DFT results

| Compound | System | Theory | Remark | Result |
|---|---|---|---|---|
| α-cristobalite SiO2(101) with 4.9 single silanols per nm² | etch step (*O)3Si(OCH3) + HF(g) + H2O(g) → (*O)3SiF + CH3OH(g) + H2O(g) (HF replacing OCH3, with H2O as the proton's relay), 1.63 nm² cell | HSE06-D3(BJ)//r²SCAN+rVV10 with a ωB97M-V cluster correction | not checked against measurements | co-adsorption energy of both molecules before reaction (negative if bound) -1.32 eV; reaction energy (from the separated reactants to the separated products) -0.16 eV; reaction energy (from the separated reactants to the adsorbed products, before desorption) -1.17 eV; desorption energy of both gaseous products 1.01 eV |
| amorphous InGaZnO4 of low density (5.53 g/cm³) | In atom (neighbours O at 2.10, 2.13, 2.14 and 2.19 Å; H at 1.83 Å; nearest metal Zn at 2.99 Å; 1.83 Å from the defect) at an O vacancy holding two H (charge +2; as one H on metal and a hydroxyl; the missing O was bonded to 2 In and 2 Zn; nearest metals In at 1.9 Å, In at 2.1 Å, Zn at 2.4 Å, Zn at 3.1 Å and Ga at 3.6 Å) | LAK ΔSCF on r²SCAN geometries | not checked against measurements; a learned potential made the glass; without the cell's charged background, about 0.2 eV higher per unit of positive charge | core-level In 3d binding-energy shift (relative to its element's mean in the defect-free film) 0.76 eV |